Simulation summary

HCOO adsorbed on Ru(10-15) precovered with 1.8 (EtCp) per nm², 1.69 nm² cell | optB88-vdW//rev-vdW-DF2 (remark: the same calculation in rev-vdW-DF2 missed its lab check on clean surfaces; the clean surface's cell may differ in width) | change in adsorption energy relative to the clean surface (positive = weaker binding): -0.11 eV
MoH2Cp2 adsorbed on Mo(110) precovered with 1.7 (Cp) per nm², surface cell area 1.75 nm² | RPBE//rev-vdW-DF2 (remark: the same calculation in rev-vdW-DF2 missed its lab check on clean surfaces; an adsorbate's ring lies on the surface, and has nearly left its metal; an adsorbed state may be short-lived; it may split as it lands) | change in adsorption energy relative to the clean surface (positive = weaker binding): 1.03 eV